Computed values

| crystal | space group | system | method | remark | result |
|---|---|---|---|---|---|
| reaction SnH3(SiH3)(g) → SnH2(SiH3)(g) + H(g) | - | - | CCSD(T)//ωB97X-D3(BJ) | not checked against measurements | bond dissociation energy at 0 K 3.14 eV |
| H on O's site in a stack of monoclinic ZrO2(010) between TiN(001) electrodes with 5.5 more O per nm² | - | 2.0 Å from the electrode's outer plane at interface 1, at a site bonded to 1 Ti + 2 Zr, 9.2×10¹³ per cm² | PBEsol | one site in one model; the defect moves or rebonds away from this site; includes another atom's leaving its site; includes a wider rearrangement of the stack; only its sign was checked against measurements | shift of the electron barrier (positive if the effective work function rises) -0.07 eV |
| NiAl | Pm-3m, #221 | isolated 0.61 nm thick (110) slab, 3 atomic planes, ordered array of 8.6 N adatoms per nm² on the upper surface, at 300 K, current flow in the [001] direction | RPBE on rescaled r2SCAN geometries | not checked against measurements | ballistic conductance per width 5.32 G₀/nm; ballistic conductance per cross-sectional area 0.667 ×10¹⁵ S/m²; ratio to the bulk's ballistic conductance per area 0.690; ratio to the bulk's conductivity (at the same constant relaxation time) 0.373; ratio to the clean film's ballistic conductance (along the same crystal direction) 0.576 |
| gaseous W(C2H4)(CO)4 | - | name: tetracarbonyl(ethylene)tungsten | ωB97M-V//ωB97X-D3(BJ) | - | C 2p share of the extra electron's orbital in the relaxed anion 50 %; W 5d share of the extra electron's orbital in the relaxed anion 23 %; O 2p share of the extra electron's orbital in the relaxed anion 16 %; share of the extra electron's orbital in the relaxed anion that lies outside the free atoms' occupied shells 5 %; root-mean-square radius of the extra electron's orbital in the relaxed anion 2.2 Å |
| a-InGaZnO (In:Ga:Zn = 2:1:3) | - | Ga atom (bonded to 5 O; to 4 O without the defect; 2.77 Å from the defect) at interstitial H (charge +1; as a hydroxyl; nearest metals Zn at 2.3 Å, Zn at 2.3 Å, Zn at 2.7 Å, Zn at 2.7 Å and Ga at 2.8 Å) | LAK on r2SCAN geometries | such values missed their lab check; a learned potential made the glass | quadrupole coupling C_Q of ⁷¹Ga 12.8 MHz |
| monoclinic (P21/c) ZrO2 with Ti on 12.5% of the cation sites | - | stress-free, one quasi-random Zr28Ti4O64 cell | HSE06 | not checked against measurements | calculated band gap (counting any defect levels) 4.68 eV |
| gaseous GeCl3(OSiMe3) | - | - | PBE0-D3(BJ) | - | dipole moment 2.20 D; HOMO energy -8.50 eV; calculated HOMO-LUMO gap 6.69 eV; zero-point energy 315.1 kJ/mol; standard entropy at 298 K 516 J/(mol K); harmonic wavenumber of the strongest infrared band 968 cm-1 |
| amorphous Ga-Zn oxide (Ga:Zn = 1:2) | - | O atom (bonded to 1 Ga and 3 Zn; 3.19 Å from the defect) at interstitial H (charge +1; as a hydroxyl; nearest metals Zn at 2.5 Å, Zn at 2.7 Å, Zn at 2.8 Å, Ga at 2.8 Å and Ga at 3.1 Å) | r2SCAN | such values missed their lab check; a learned potential made the glass; includes a lasting rearrangement of the glass; the sign means little, as η is near 1 | quadrupole coupling C_Q of ¹⁷O -2.22 MHz; field-gradient asymmetry η 0.99 |
| gas-phase dissociation SbH2(OMe) → SbH(OMe) + H | - | - | PBE0-D3(BJ)//ωB97X-D3(BJ) | not checked against measurements | bond dissociation energy at 0 K 2.65 eV |
| C-segregated Rh(111)/TiN(001) coincidence interface | - | areal solute density 1/1.00 nm⁻², commensurate 16:11 surface cells, θ = 4.3°, ε(TiN) = 2.4%, -0.8% | PBEsol | the same calculation in r2SCAN missed its lab check; an idealized interface, with no sites tried inside the TiN | Rice-Wang change in the work of separation per solute atom (negative if embrittling) (solute on the TiN fracture surface) 2.18 eV |
| Si-N bond scission by aqueous HF in Si(NHSiH3)2F-NHSiH3 (a model cluster for Si3N4) | - | 3 extra explicit H2O, [etchant] = 1 M, associative pathway | LC-ωPBE-D3(BJ)/SMD//B3LYP-D4 | this method missed its lab check; in ωB97M-V/SMD it lies below a neighboring minimum, so is no barrier from that side | Gibbs energy of the second transition state relative to the separated reactants (H transfer, 25 °C) 30.7 kJ/mol |
| hcp Ti | - | interstitial H diffusion, path: the lowest for long-range travel | RPBE | a rival form or path lies close; the same calculation in PBEsol missed its lab check | migration volume (positive if pressure raises the barrier) 2.2 Å³; slope of the migration barrier with tensile biaxial strain in the (001) plane -7 meV/%; slope of the migration barrier with tensile strain under uniaxial stress along [100] (minimum over orientations) -8 meV/%; slope of the migration barrier with tensile strain under uniaxial stress along [100] (maximum over orientations) 9 meV/% |
| HfZrO4 | Pc | Si on Hf's site, polar orthorhombic phase, Hf and Zr in alternate (001) planes, charge +1, spin 1/2, about C1 symmetry, nucleus: Hf with 7 O at 2.04 to 2.22 Å, 2.04 Å from the atom with the most spin | PBEsol on HSE06 geometries | the isotropic part lacks core polarization | isotropic ¹⁷⁷Hf hyperfine coupling a -21.6 MHz; axial ¹⁷⁷Hf hyperfine coupling b (A∥ = a + 2b) 0.33 MHz |
| bare Cu(111) | - | reaction Ru(tmm)(CO)3 → Ru(CO)3* + tmm* (Ru(tmm)(CO)3 = tricarbonyl(trimethylenemethane)ruthenium) at a full inhibitor layer of butanethiol (bound by BuSH → C4H9S* + ½ H2; 6.1 per nm²), 1.48 nm² cell, gas at 10 Pa | transition-state theory on optB88-vdW//r2SCAN+rVV10 | not checked against measurements; a surface atom is drawn up, over an unknown barrier; from a constrained structure, not a true saddle; its electronic state is in doubt; with estimated vibrations | log10 of the rate constant of the reaction from the adsorbed state in s⁻¹ (250 °C) -30.8 |
| the aqueous cleavage of the Si-O bond of Si(OSiH3)(OH)F-OSiH3 (a cluster model of SiO2) by H3PO4 | - | 3 further explicit waters, etchant at 1 mol/L, associative path | ωB97M-V/SMD//B3LYP-D4 | this method missed its lab check; in ωB97M-V/SMD it lies below a neighboring minimum, so is no barrier from that side | Gibbs energy of the first transition state relative to the separated reactants (Si-O forms, 25 °C) 32.4 kJ/mol |
| CH2-bridged OSG (SiCOH) with CH2 at 25% of the bridging sites (modeled as Si32C16O48H32) | - | one CO molecule | transition-state theory on PBE0-D3(BJ) on r2SCAN+rVV10 geometries | not checked against measurements; the glass is a bond-switching model; uncertain by an order of magnitude or more; a real film may be far more permeable; in some cells the top is approximate, as no saddle converged | log10 of the permeability in mol/(m s Pa) (dilute gas, 25 °C, median over 5 cells) -24.4; log10 of the permeability in mol/(m s Pa) (dilute gas, 200 °C, median over 5 cells) -20.9; log10 of the permeability in mol/(m s Pa) (dilute gas, 400 °C, median over 5 cells) -19.1 |
| wurtzite GaN | - | substitutional Cd impurity at the Ga site (Cd_Ga), q = -1, defect density 1×10²⁰ cm⁻³, without phonon-carrier scattering | r2SCAN + T-matrix and Boltzmann transport | this method missed its lab check on dopants that give free carriers | mean phonon-defect scattering rate from the mass change alone (1 THz) 0.018 ns⁻¹; mean phonon-defect scattering rate from the mass change alone (1.5 THz) 0.10 ns⁻¹; mean phonon-defect scattering rate from the mass change alone (2 THz) 0.37 ns⁻¹; mean phonon-defect scattering rate from the mass change alone (3 THz) 3.3 ns⁻¹; mean phonon-defect scattering rate from the mass change alone (4 THz) 28 ns⁻¹; mean phonon-defect scattering rate from the mass change alone (6 THz) 18 ns⁻¹ |
| RhCp(CO)2 adsorbed on Rh(111) precovered with 3.8 NH per nm² | - | cell cross-section 1.57 nm^2 | rev-vdW-DF2 | - | shortest bond from adsorbate Rh to surface Rh 2.65 Å; shortest bond from adsorbate C to surface Rh 1.94 Å; longest Rh-C bond length within the adsorbate 2.35 Å; longest C-C bond length within the adsorbate 1.43 Å; C-O bond length within the adsorbate 1.19 Å |
| HfO2 on Si(001) | - | model's 19 O atoms bonded to four Hf in the amorphous HfO2 in a stack | PBEsol on HSE06 geometries | atoms' shifts narrowly missed their lab check; one small model of the interface | mean initial-state O 1s binding-energy shift (relative to the mean line inside the amorphous HfO2) 0.15 eV; lowest initial-state O 1s binding-energy shift (relative to the mean line inside the amorphous HfO2) -0.35 eV; highest initial-state O 1s binding-energy shift (relative to the mean line inside the amorphous HfO2) 0.40 eV |
| gas-phase reaction e + ZnHI → ZnH + I⁺ + 2e | - | - | r2SCAN-D4//ωB97X-D3(BJ) | not checked against measurements | thermochemical threshold energy at 0 K 13.78 eV |
| non-polar orthorhombic (Pbcn) HfO2 with Ce on 6.25% of the cation sites, with the dopants filling adjacent cation planes in turn, normal to the polar phase's c axis | - | stress-free, Hf30Ce2O64 cell | PBEsol | not checked against measurements | energy relative to the polar Pca21 phase 61.8 meV per formula unit |
| clean Ru(0001) | - | reaction toluidine → C7H8N* + H* (by C-H scission; toluidine = p-toluidine), 1.01 nm² slab cell, gas phase at 10 Pa | transition-state theory on r2SCAN+rVV10 | this method missed its lab check on sticking probabilities | Arrhenius activation energy of the reaction from the adsorbed state (250 °C) 0.72 eV; log10 of the prefactor of the reaction from the adsorbed state in s⁻¹ (250 °C) 13.2; log10 of the rate constant of the reaction from the adsorbed state in s⁻¹ (250 °C) 6.2; log10 of the reverse rate constant in s⁻¹ (250 °C) 6.3; log10 of the reaction probability per collision (250 °C) 0.0 |
| RuAl | Pm-3m, #221 | interstitial He diffusion, p(He) = 1 bar, dilute-solution approximation, compound formation neglected | PBEsol + harmonic transition-state theory on rescaled r2SCAN geometries and vibrations | not checked against measurements; the barrier differs much at the rougher settings that chose the path | log10 of the permeability in atoms/(m s) (100 °C) -49.8; log10 of the permeability in atoms/(m s) (400 °C) -20.2; log10 of the permeability in atoms/(m s) (800 °C) -6.5 |
| clean C54-TiSi2(001) slab | - | surface Ti atom (bonded to 7 Si, and to O and C of the adsorbate; 0.1 Å above the adsorbate-free surface's top heavy atom) beside intact adsorbed CoCp(CO)2, surface coverage 0.64 nm⁻² | PBEsol ΔSCF on r2SCAN+rVV10 geometries | its lab check passed, but had no case like this; the thin slab distorts; the surface is metastable, as it has a lower form; at best metastable, as a reacted form is lower; a bond of the surface opens | core-level Ti 2p3/2 binding-energy shift (relative to the substrate's own line) 0.63 eV |
| second transition state in the aqueous cleavage of the Si-Si bond of Si(SiH3)(NH2)(OH)-SiH3 (a cluster model of silicon with nitrogen) by water | - | 3 further explicit waters, in pure water, associative path; at this point: Si-Si breaks and H transfer | B3LYP-D4/C-PCM | - | Si-Si distance (bond to the leaving group) 3.365 Å; magnitude of the imaginary frequency 80 cm-1 |
| 4H-SiC | P6_3mc, #186 | Ta in an interstitial position (Ta_i), net magnetization 0 μB (q = +3), 1 μB (q = +2) | HISS | from an extrapolated curve; such barriers missed their lab check, and real ones can be far lower | classical capture barrier from the configuration-coordinate curves (electron capture at charge +3) 1.80 eV |
| MoO(OH)* → MoO2* + H* on the Si-terminated Mo3Si(110) surface | - | - | harmonic transition-state theory on optB88-vdW//rev-vdW-DF2 | the same calculation in rev-vdW-DF2 missed its lab check on barriers | log10 of the forward rate constant in s⁻¹ (200 °C) 4.5; log10 of the forward rate constant in s⁻¹ (300 °C) 6.0; log10 of the forward rate constant in s⁻¹ (400 °C) 7.0; log10 of the backward rate constant in s⁻¹ (300 °C, per site at unit coverages) 2.9 |
| gaseous V(NEtMe) | - | name: (ethylmethylamido)vanadium | ωB97M-V//ωB97X-D3(BJ) | the triplet is spin-contaminated, so the true gap may differ much | electronic energy of the triplet relative to the quintet 0.34 eV |
| the reaction NH3* → NH2* + H* on Si-terminated HfSi(210) (axes b < c < a) | - | - | RPBE//rev-vdW-DF2 | not checked against measurements | reaction energy (each species adsorbed separately) 0.52 eV |
| zinc-blende CdS | - | substitutional Sb impurity at the S site (Sb_S) | DD-RSH-CAM | this method missed its lab check on levels | zero phonon line (electron capture at charge 0) 1.02 eV; relaxation energy (electron capture at charge 0) 0.49 eV; mean phonon energy (electron capture at charge 0) 23 meV; lower bound on the Huang Rhys factor (electron capture at charge 0) 21.9; classical barrier to nonradiative capture (electron capture at charge 0) 0.14 eV; emission peak if radiative (electron capture at charge 0) 0.53 eV |
| Sn on Ga's site with added F near the interface of amorphous Al2O3 on amorphous InGaZnO4 | - | 0.6 Å into the amorphous InGaZnO4 from interface 1 | HSE06 | one site in one model; a metastable level; the glass itself may hold the carrier; includes a wider rearrangement of the stack; this method missed its lab check | transition level above valence band of amorphous InGaZnO4 (+1/0) 0.74 eV |
| a regular Ga-O bond near the interface of amorphous HfO2 on amorphous InGa3Zn2O8 | - | 2.2 Å into the amorphous InGa3Zn2O8 from interface 1, total charge 0, reaction: Ga-O + NH3 → Ga-NH2 + H-O | HISS | one path at one site in one model; an end point may not be fully relaxed; the end is hardly a minimum; the products have a lower arrangement; not checked against measurements | reaction energy (final less initial state) 1.20 eV |